Calculated properties

isolated Bi atom adsorbed at the B-type ledge of Al(111) (triangular microfacet geometry) by r2SCAN+rVV10 → energy at the step's foot relative to the terrace -0.389 eV